Formula	Space group	System	Method	Remark	Isotropic part of the nitrogen-14 hyperfine tensor [MHz]	Dipolar hyperfine coupling T of ¹⁴N (A∥ = A_iso + 2T) [MHz]	¹⁴N nuclear quadrupole coupling constant [MHz]	Voronoi atomic spin population ρ [electrons]
wurtzite GaN	P63mc	N monovacancy paired with Mn replacing Ga, charge -1, spin 2, about C1 symmetry, nucleus: N with 4 Ga at 1.94 to 1.95 Å, 4.31 Å from the atom with the most spin	DD-PBE0 on HSE06 geometries	may be spin-contaminated	-3.13	-0.24	0.25	-0.028